amorphous InGaZnO4 of low density (5.24 g/cm³), H atom (neighbours Zn at 1.60 Å (which has 3 O), Zn at 1.73 Å (4 O); nearest O at 2.53 and 2.55 Å) at interstitial H (charge -1; as H on metal; nearest metals Zn at 1.6 Å, Zn at 1.7 Å, Ga at 2.7 Å, Zn at 3.1 Å and In at 3.1 Å)
functional: HSE06 on r²SCAN geometries
remark: such values missed their lab check, which had only other elements; a learned potential made the glass; usually not the lowest form at this charge
²H quadrupole coupling constant C_Q: 0.091 MHz
quadrupolar asymmetry parameter η_Q: 0.02